Calculated properties

When tetrakis(dimethylamido)hafnium adsorbed on a full inhibitor layer of butanethiol (bound by BuSH + OH* → C4H9S* + H2O; 4.1 per nm²) on amorphous MoO3 with 4.1 OH per nm² (a model of molybdenum's native oxide) (1.46 nm² cell) is calculated with transition-state theory on r²SCAN+rVV10 (remark: not checked against measurements; one patch of a glass that a learned potential made; with estimated vibrations), the log10 of the frequency factor for molecular desorption in s⁻¹ at 250 °C is 19.1. When near-interfacial O_i defect in an a-SiO<sub>2</sub>/a-InGaZnO<sub>4</sub> stack (3.0 Å into the amorphous InGaZnO4 from interface 2, bonded to 1 In + 1 O at charge +1, bonded to 3 In at charge -2, Fermi level at the VBM of amorphous InGaZnO4, against O2 molecules) is calculated with HISS (remark: one site in one model; not converged with the cell's size; its depth differs with its charge; not checked against measurements), the formation energy (q = -2) is 6.10 eV. When the reaction Al(N(CH3)2)Cl* → AlCl* + N(CH3)2* on Al-terminated θ-CuAl2(001) is calculated with RPBE//rev-vdW-DF2 (remark: this method puts whole depositions too far uphill), the reaction energy for separately adsorbed reactants and products is 0.79 eV. When the reaction Hf(NMe2)4 → C8H23HfN4* + H* (by C-H scission; Hf(NMe2)4 = tetrakis(dimethylamido)hafnium) at a full inhibitor layer of 3-hexyne (bound by hexyne → C6H9* + ½ H2; 2.7 per nm²), less one molecule per cell, on bare Cu(111) slab (supercell area 1.48 nm², p<sub>gas</sub> = 10 Pa) is calculated with transition-state theory on rev-vdW-DF2//r²SCAN+rVV10 (remark: not checked against measurements; an unconfirmed saddle; the inhibitors move aside, over an unknown barrier; with estimated vibrations), the Arrhenius E<sub>a</sub> of the reaction from the adsorbed state at 250 °C is 1.05 eV, the log10 of the first-order rate constant for reaction of the adsorbed species, in s⁻¹, at 250 °C is -0.2, the log10 of the rate constant of the reverse reaction in s⁻¹ at 250 °C is 11.1 and the log10 of the reactive sticking coefficient at 250 °C is -13.2. We ran r²SCAN+rVV10 on a vacancy of B beside an adatom of H in free-standing monolayer h-BN (remark: not checked against measurements) and found that its binding energy E<sub>b</sub> (neutral defects, energy released on pairing) is 5.02 eV. We ran r²SCAN with HSE06 band edges on a Ga-on-Sr substitution (GaSr) in cubic strontium titanate (Pm-3m) (under the most favourable growth conditions for the dopant, Δμ_Ga = -0.17 eV and Δμ_Sr = -3.89 eV relative to the elemental phases) (remark: not checked against measurements) and found that its formation energy E<sub>f</sub> of the defect with charge +1 for a Fermi level at the top of the valence band is -1.11 eV, its formation energy E<sub>f</sub> of the defect with charge 0 for a Fermi level at the top of the valence band is 2.03 eV, its formation energy E<sub>f</sub> of the defect with charge -1 for a Fermi level at the top of the valence band is 4.63 eV and its formation energy (E<sub>F</sub> = E<sub>g</sub>/2) is 0.55 eV. When the reaction Si-H + CH3OH → Si-OCH3 + H2 of one molecule with one Si-H bond in a-SiN:H ([H] = 20 at.%, cell composition Si<sub>44</sub>N<sub>62</sub>H<sub>26</sub>) (at one 1.47 Å bond picked for a low transition state, with the attacked Si bonded to 1 H and 3 N, and the leaving H to 1 Si, in the product) is calculated with r²SCAN+rVV10 (remark: the glass is a bond-switching model), the QTAIM charge of the attacked Si center is 3.11 e and the QTAIM charge of the molecule's O atom is -1.38 e. We ran r2SCAN on wurtzite AlN containing 4.17 at.% lanthanum relative to total cations (zero pressure, one Al<sub>46</sub>La<sub>2</sub>N<sub>48</sub> SQS) and found that its static dielectric constant perpendicular to c at fixed strain is 8.64 and its static dielectric constant along c at fixed strain is 10.34. We ran LAK on r²SCAN geometries on an O atom (bonded to 1 Ga and 3 Zn; 3.97 Å from the defect) at an O vacancy (charge 0; the missing O was bonded to 2 Ga and 1 Zn; nearest metals Ga at 1.5 Å, Ga at 1.8 Å, Zn at 2.7 Å, Ga at 3.4 Å and Zn at 3.5 Å) in amorphous phase of In-Ga-Zn-O with 1:3:2 cation stoichiometry (remark: such values missed their lab check; a learned potential made the glass; the sign means little, as η is near 1) and found that its NQCC C_Q for ¹⁷O is -2.33 MHz. When an ordered monolayer of the thiol C18H38S (R-SH → RS* + H*, R = octadecyl, H* on a surface anion) on uncoated GaN(10-10) substrate (4.06 × 10¹⁴ molecules/cm², 2 per cell) is calculated with r²SCAN+rVV10 on rev-vdW-DF2 geometries (remark: this kind of calculation missed its lab check; such changes were mostly too negative), the WF shift vs. uncoated substrate (flat-band vacuum-level step) is -0.81 eV. When the reaction O-H* + SiH3(NSi2H6) → O-SiH2(NSi2H6)* + H2 on amorphous SiO<sub>2</sub> surface with an OH density of 4.1 nm⁻² (A = 1.45 nm² per cell) is calculated with r²SCAN+rVV10 (remark: this method missed its lab check on barriers; one patch of a glass that a learned potential made; the slab has a lower form), the activation barrier relative to the adsorbed state is 1.39 eV and the transition-state energy referenced to the reactants at infinite separation is 0.70 eV. When a 6-layer stack of InSe in AbbA BccB AbbA BccB AbbA BccB stacking (stacking listed bottom to top, anions in uppercase) is calculated with optB86b-vdW (remark: not checked against measurements), the interlayer spacing between layers 1 and 2 from the bottom (nearest atomic planes) is 3.012 angstrom, the interlayer spacing between layers 2 and 3 from the bottom (nearest atomic planes) is 3.007 angstrom, the interlayer spacing between layers 3 and 4 from the bottom (nearest atomic planes) is 3.005 angstrom, the interlayer spacing between layers 4 and 5 from the bottom (nearest atomic planes) is 3.007 angstrom and the interlayer spacing between layers 5 and 6 from the bottom (nearest atomic planes) is 3.014 angstrom. When a Cu-on-Sn substitution (CuSn) in alpha-tin monoxide is calculated with DD-RSH-CAM, the nearest-neighbour distance d<sub>NN</sub> of Cu (neighbour: O), charge 0 is 1.94 angstrom and the copper displacement from the lattice site in the 0 charge state is 0.82 angstrom. When a Ga atom (bonded to 4 O; 2.63 Å from the defect) at an O vacancy holding two H (charge +2; as one H on metal and a hydroxyl; the missing O was bonded to 3 Ga; nearest metals Ga at 2.0 Å, Ga at 2.2 Å, Ga at 2.6 Å, Ga at 3.2 Å and Ga at 3.4 Å) in amorphous In-Ga-O with In:Ga = 1:5 is calculated with HSE06 on r²SCAN geometries (remark: such values missed their lab check; a learned potential made the glass), the ⁷¹Ga quadrupolar coupling constant C_Q is 14.9 MHz. When an F atom (bonded to C, and to Al of the surface; one of 2 alike) of intact adsorbed hexafluoroacetylacetone (enol) on bare, unpassivated (0001) surface of the α polymorph of Al<sub>2</sub>O<sub>3</sub> (θ = 0.73 nm⁻²) is calculated with PBEsol ΔSCF on r²SCAN+rVV10 geometries (remark: not checked against measurements; at best metastable, as a reacted form is lower; a bond of the surface opens), the ΔE<sub>B</sub>(F 1s) vs. Hhfac(g) (F bound to C, 1.35 Å from its heavy neighbor) is -0.69 eV. When an O atom (bonded to 2 In and 1 Ga; to 1 In and 1 Ga without the defect; 3.53 Å from the defect) at interstitial H (charge +1; as a hydroxyl; nearest metals Zn at 2.4 Å, In at 2.6 Å, In at 2.7 Å, Zn at 2.9 Å and Zn at 3.0 Å) in non-crystalline InGaZnO<sub>4</sub> formed by cooling at 3 kelvin per picosecond is calculated with r2SCAN (remark: such values missed their lab check; a learned potential made the glass), the NQCC C_Q for ¹⁷O is -4.45 MHz and the asymmetry η<sub>Q</sub> of the quadrupole coupling tensor is 0.42. We ran PBE0-D3(BJ)/SMD//B3LYP-D4 on Si–C bond hydrolysis of the low-k SiCOH model cluster Si(CH<sub>3</sub>)<sub>2</sub>(OH)-CH<sub>3</sub> in liquid water (3 further explicit waters, in pure water, dissociative path) (remark: this method missed its lab check; the change with temperature is unreliable) and found that its base-10 logarithm of the per-bond Eyring rate (s⁻¹) in neat water at 80 °C is -16.8 and its base-10 logarithm of the per-bond Eyring rate (s⁻¹) in neat water at 160 °C is -12.9. We ran r2SCAN on an O atom (bonded to 3 In and 1 Ga; 2.82 Å from the defect) at an O vacancy holding one H (charge -1; as H on metal; the missing O was bonded to 1 In and 2 Ga; nearest metals Ga at 1.9 Å, Ga at 2.1 Å, In at 2.2 Å, In at 3.5 Å and Ga at 3.7 Å) in amorphous In-Ga-O with In:Ga = 1:1 (remark: not checked against measurements; a learned potential made the glass; metals trap two of the electrons, and in HSE06 such forms are almost never as stable as charge +1; without the cell's charged background, about 0.2 eV higher per unit of positive charge; with the core hole its sign may differ) and found that its initial-state oxygen 1s core-electron binding energy minus its mean value in the film without defects is 0.73 eV and its defect-induced initial-state shift in the O 1s binding energy of the same atom is -0.07 eV. When an anatase TiO<sub>2</sub> supercell of 24 formula units with 2 Ti replaced by Ga and 1 O vacancy (lowest-energy ordering sampled, stress-free Pm structure) is calculated with HSE06 on r²SCAN+rVV10 geometries (remark: not checked against measurements), the calculated band gap E<sub>g</sub> is 3.87 eV. When CH<sub>2</sub>CHCHCH<sub>2</sub>(ads) on TiN(100) with N/Ti termination is calculated with r²SCAN+rVV10//rev-vdW-DF2 (remark: the same calculation in rev-vdW-DF2 missed its lab check), the adsorption energy (negative values indicate binding) is -1.55 eV and the ΔE<sub>form</sub> (ref. CH<sub>4</sub>(g) and H<sub>2</sub>(g)) is 3.80 eV. When the reaction MoO(CH3)Cl2* + H* → MoOCl2* + CH4* on Mo(110) is calculated with rev-vdW-DF2 (remark: a lower path, on which other bonds change too, may exist; the barrier may be far too high, as the path may not begin at the reactant's lowest pose; further bonds break past the saddle), the Mo-C bond length in the transition state (breaking bond) is 2.43 angstrom, the C–H distance in the transition state, forming bond is 1.34 angstrom, the TS imaginary mode frequency with a frozen slab (absolute value) is 730 1/cm, the total net Bader charge of the adsorbed species in the TS geometry is -1.62 e and the ΔE<sub>ZPE</sub>‡ for the forward reaction is -0.02 eV. We ran HSE06 on polar orthorhombic (Pca21) HfO<sub>2</sub> with Sm on 18.8% of the cation sites and compensating vacancies on 4.69% of the O sites (zero pressure, one Hf<sub>26</sub>Sm<sub>6</sub>O<sub>61</sub> SQS) (remark: not checked against measurements; the polar phase is strongly distorted) and found that its a-axis lattice parameter is 5.253 angstrom, its lattice parameter b is 5.136 angstrom and its unit-cell parameter c is 5.157 angstrom. When a vacancy of C next to a vacancy of C in 4H-SiC (P63mc) (on the hexagonal site of C and the quasi-cubic site of C, net spin 1 μB at charge +3 and 0 μB at charge +2) is calculated with HISS (remark: the pair isn't bound at some charges; one vibration describes it poorly; such values missed their lab check), the Huang–Rhys factor for lattice relaxation after the charge-state change +2 → +3, evaluated in charge state +3 is 25, the effective phonon energy ħΩ in charge state +3, along the +3/+2 configuration coordinate is 24 meV, the Huang–Rhys factor for lattice relaxation after the charge-state change +3 → +2, evaluated in charge state +2 is 16 and the effective phonon energy ħΩ in charge state +2, along the +3/+2 configuration coordinate is 44 meV. We ran transition-state theory on r²SCAN+rVV10 on one H2 molecule in organosilicate glass (SiCOH) with CH3/Si = 1 (Si<sub>22</sub>C<sub>22</sub>O<sub>33</sub>H<sub>66</sub> model) (remark: not checked against measurements; the glass is a bond-switching model; uncertain by an order of magnitude or more; a real film may be far more permeable) and found that its log10 of the permeability coefficient in mol/(m·s·Pa) at infinite dilution and 25 °C, median over 5 simulation cells is -15.9, its log10 of the permeability coefficient in mol/(m·s·Pa) at infinite dilution and 200 °C, median over 5 simulation cells is -14.6 and its log10 of the permeability coefficient in mol/(m·s·Pa) at infinite dilution and 400 °C, median over 5 simulation cells is -13.9.